Computed values

According to HSE06, interstitial H near the interface of amorphous Al2O3 on bixbyite In2O3(001) (0.6 Å into the amorphous Al2O3 from interface 2, bonded to 1 O at charge +1, bonded to 2 Al at charge -1) (remark: one site in one model; this method missed its lab check) has an isotropic H-1 hyperfine coupling of the atom with the most spin (charge state 0) of 1280.2 MHz.